Q: What does r2SCAN with the gap of HSE06, with independent particles give for Y3InRh4O12 [Pm]?
A: The k_film(193 nm) is 1.12 and the film RI at 193 nm is 2.34.

Task: estimate the r2SCAN with the gap of HSE06, with independent particles result for Sr4Mg8In3Ga3Al2N16 [No. 6].
Answer: k_film(193 nm) 1.17 and film RI at 193 nm 2.21